Calculations on GdLa2O3 (P-3m1) with PBEsol+SOC yield a DOS near E_F (about ±0.2 eV) of 0.505 states/eV per atom, a maximum local spin moment of 6.626 μ_B and a largest orbital moment magnitude on any atom of 0.104 μ_B.
With PBEsol, we obtain for Ir substituting for Hf in HfO2 (P42/nmc) (1 in 8) a total magnetic moment per cell of 1 μ_B and a maximum local spin moment of 0.534 μ_B.
With PBEsol, we obtain for a slab cut parallel to the (100) plane of SnMgP (slab thickness of about 9 Å, indexed in the ordered cell, Mg atoms nearest the surface replaced with In) (remark: doubtful) a DOS near E_F (about ±0.2 eV) of 0.572 states/eV per atom.
With PET-MAD-S 1.6 (machine-learned potential), we obtain for the (010) face of Ge2SeTe (Cm) (6.1 Å thick film) a γ_surf of 0.42 J/m2.